First-principles data

| Crystal | Functional | Remark | n-type SBH [eV] | p-type SBH [eV] |
|---|---|---|---|---|
| P6/mmm LaZn5(10-10) on Amm2 BaTiO3(100) | r²SCAN+rVV10 with HSE06 band edges | this method failed a lab check: a barrier's change between two metals on one substrate | 0.22 | 3.30 |
| Si(111)/La₅Si₃ interface, with segregated B | r²SCAN with HSE06 band edges | this method failed its lab check | 0.44 | 0.68 |